First-principles data

We ran DFT (r2SCAN) on Y2SnS4 (R-3m) and found that its net magnetic moment μ is 0.00 Bohr magnetons per atom.
When Zn2LaPN4 (I-42m) is calculated with DFT (r2SCAN), the net magnetic moment μ is 0.00 Bohr magnetons per atom.
When Ti3GeO8 (P-4m2) is calculated with HSE06+D3, the net magnetic moment μ is 0.00 Bohr magnetons per atom.
We ran DFT (r2SCAN) on Mn2Cr3Li13Si10HF10 (P4/mmm) and found that its net magnetic moment μ is 0.00 Bohr magnetons per atom.
When GeO2 (I4/m) is calculated with hybrid DFT (HSE06), the net magnetic moment μ is 0.00 Bohr magnetons per atom.
When Mn2AgLaSr3O9 (Cc) is calculated with r²SCAN+U (remark: the magnetic order is undecided), the net magnetic moment μ is 0.22 Bohr magnetons per atom.
When AlScO3 (P-6m2) is calculated with DFT (r2SCAN), the net magnetic moment μ is 0.00 Bohr magnetons per atom.
When Pb3NiCa (Pm-3m) is calculated with DFT (r2SCAN), the net magnetic moment μ is 0.00 Bohr magnetons per atom.
When Li2CN2 (I4/mmm) is calculated with DFT (r2SCAN), the net magnetic moment μ is 0.00 Bohr magnetons per atom.
We ran DFT (r2SCAN) on γ-Zn3P2O8 and found that its net magnetic moment μ is 0.00 Bohr magnetons per atom.
When PtCo4 (I4/m) is calculated with DFT (r2SCAN), the net magnetic moment μ is 1.61 Bohr magnetons per atom.
When UInBa2S6 (P21/c) is calculated with DFT (r2SCAN), the net magnetic moment μ is 0.00 Bohr magnetons per atom.
When Ir2Hf3Dy (Pmc21) is calculated with DFT (r2SCAN) (remark: 4f moments left out), the net magnetic moment μ is 0.00 Bohr magnetons per atom.
We ran r²SCAN+rVV10 on W2LaTlO8 (C2/c) and found that its net magnetic moment μ is 0.00 Bohr magnetons per atom.
When Nb2Ti4GaScO16 (P2) is calculated with DFT (r2SCAN), the net magnetic moment μ is 0.00 Bohr magnetons per atom.
We ran DFT (r2SCAN) on Ta6WMnFe8Sb8 (F-43m) and found that its net magnetic moment μ is 0.12 Bohr magnetons per atom.
When KCsSb (R-3m) is calculated with r²SCAN+rVV10, the net magnetic moment μ is 0.00 Bohr magnetons per atom.
When SnCdBi2S5 (P3m1) is calculated with DFT (r2SCAN), the net magnetic moment μ is 0.00 Bohr magnetons per atom.
We ran hybrid DFT (HSE06) on CrPb3O6 (P-1) and found that its net magnetic moment μ is 0.00 Bohr magnetons per atom.
When HfSr2O4 (P42/ncm) is calculated with DFT (r2SCAN), the net magnetic moment μ is 0.00 Bohr magnetons per atom.
We ran r²SCAN+rVV10 on ZnCdSi2As4 (I-4) and found that its net magnetic moment μ is 0.00 Bohr magnetons per atom.
We ran DFT (r2SCAN) on Ga3O4 (P2/m) and found that its net magnetic moment μ is 0.00 Bohr magnetons per atom.
We ran r²SCAN+rVV10 on Ga2Cd5Sb2S5 (Imm2) and found that its net magnetic moment μ is 0.00 Bohr magnetons per atom.
When Ge3Sb4Se9S3 (R3c) is calculated with DFT (r2SCAN), the net magnetic moment μ is 0.00 Bohr magnetons per atom.